First-principles data

Y₂AuZn (Pm, No. 6) | HSE | theoretical energy gap 0.00 eV
Si3GeO8 (P1) | HSE | theoretical energy gap 6.88 eV
zinc-blende BP (F4̄3m, No. 216), -2.4% uniaxial strain along [001] | GFN1-xTB (tight binding) | theoretical energy gap 1.73 eV; vs experiment: unstrained BP (adamantine, F-43m): band gap = 2.0 eV (300 K)
MgHfIrIn (F4̄3m, No. 216) | HSE | theoretical energy gap 1.17 eV